DFT results

According to HSE06, iridium at an interstitial site (Ir_i) in α-GaN (charge +2, spin 1/2, about Cs symmetry, nucleus: Ga with 4 N at 1.89 to 2.12 Å and 1 Ir at 2.54 Å, 2.54 Å from the atom with the most spin) (remark: this charge is never the stable one) has a quadrupole coupling eQVzz/h of ⁶⁹Ga of 53.9 MHz, a field-gradient asymmetry η of 0.31, a net spin on the atom (in its Voronoi cell) of 0.001 electrons, a net s spin on the atom (in its PAW sphere) of -0.003 electrons, a net p spin on the atom (in its PAW sphere) of -0.005 electrons and a net d spin on the atom (in its PAW sphere) of 0.007 electrons.
At the DD-PBE0 on HSE06 geometries level, Be on Ga's site next to Ti on Ga's site in beta-Ga2O3 (space group C2/m) (charge +1, spin 1/2, on the Ga site with 4 O at a mean 1.84 Å and the Ga site with 6 O at a mean 2.00 Å, about Cs symmetry, nucleus: Ga with 6 O at 1.91 to 2.10 Å, 2.1 Å from the atom with the most spin, mean of 2 alike) shows a quadrupole coupling eQVzz/h of ⁶⁹Ga of 20.9 MHz and a net spin on the atom (in its Voronoi cell) of -0.006 electrons.